DFT results

r2SCAN gives Ni at the fcc Rh Σ9 (221)[1-10] symmetric tilt GB (solute on the Rh site 0.6 Å away from the interface plane, boundary area of 0.87 nm² per solute atom) (remark: this method missed its lab check) a solute segregation energy, referenced to a substitutional site in bulk Rh (negative values favour segregation) of -0.10 eV.